Within DFT-r2SCAN, LiCu2PSe4 in I-42m, No. 121 is found to have a crystal density of 4.70 g/cm³ and a cohesive energy of the solid of 3.30 eV per atom.
InGaAl2Sb4 in P-42m, No. 111 was studied in r2SCAN+rVV10, where its crystal density equals 4.97 g/cm³, its decomposition energy ΔEd (compound minus competing phases) equals 11 meV/atom and its cohesive energy of the solid equals 3.25 eV per atom.